Computed values

[PET-OMat-S (machine-learned potential)] Ag2GaVTe4 [I-4]: bulk elastic modulus = 41 GPa
[SevenNet-l3i5 (machine-learned potential)] La2LuAlO6 [R-3]: bulk elastic modulus = 159 GPa
[SevenNet-l3i5 (machine-learned potential)] ScInSi2O7 [C2]: bulk elastic modulus = 153 GPa
[PBE] HfPt [Pm-3m], lattice fixed to that of HfRu: bulk elastic modulus = 256 GPa
[SevenNet-0 (machine-learned potential)] LaNi3B4O12 [R32]: bulk elastic modulus = 94 GPa
[MACE-MPA-0 (machine-learned potential)] B2NP [R3m]: bulk elastic modulus = 218 GPa
[PBEsol] chalcopyrite cadmium tin diarsenide [I-42d]: bulk elastic modulus = 55 GPa
[PBE+D3(BJ)] ordered AlTe0.5Se0.5 [R3m]: bulk elastic modulus = 28 GPa
[r2SCAN] ordered KTa0.5Nb0.5O3 [P4/mmm]: bulk elastic modulus = 203 GPa
[PET-OMat-S (machine-learned potential)] Zr10Ge7 [P-31m]: bulk elastic modulus = 115 GPa
[LDA] Sc2SeTe2 [R-3m]: bulk elastic modulus = 41 GPa
[PET-OMat-S (machine-learned potential)] Ta2NbMoP4 [Pm]: bulk elastic modulus = 170 GPa
[PET-MAD-S 1.6 (machine-learned potential)] LaIn2Sn [P4/mmm]: bulk elastic modulus = 42 GPa
[MACE-MPA-0 (machine-learned potential)] InScO3 [R-3c]: bulk elastic modulus = 137 GPa
[PBEsol] Fe3Sn [Pm-3m]: bulk elastic modulus = 171 GPa
[LDA] HfSSe [P3m1]: bulk elastic modulus = 43 GPa
[PBEsol] Ga2AlN3 [I-4m2]: bulk elastic modulus = 193 GPa
[r2SCAN] vanadium(III) nitride [P6_3/mmc]: bulk elastic modulus = 342 GPa; vs observed: VN (B1, Fm-3m): bulk modulus = 268 GPa (film on MgO substrate)
[SevenNet-l3i5 (machine-learned potential)] GaB2As3 [P3m1]: bulk elastic modulus = 81 GPa
[revTPSS] Lu4Bi3P [Pm-3m]: bulk elastic modulus = 67 GPa
[PET-MAD-S 1.6 (machine-learned potential)] Sc2CS [R3m]: bulk elastic modulus = 79 GPa
[PET-OMat-S (machine-learned potential)] W5Nb [Cmmm]: bulk elastic modulus = 272 GPa
[MACE-MPA-0 (machine-learned potential)] Si6C5 [C2/m]: bulk elastic modulus = 141 GPa
[PBE+D3(BJ)] stannic selenide [P6_3mc], lattice fixed to that of SnS2: bulk elastic modulus = 69 GPa